First-principles data

## N at the Σ5 (210)[001] symmetric tilt grain boundary in fcc Ir, 1.21 solute atoms per nm²
PBEsol results
remark: the same calculation in r2SCAN missed its lab check
segregation energy at the most stable site, relative to the most stable site in bulk Ir (negative = bound): -1.41 eV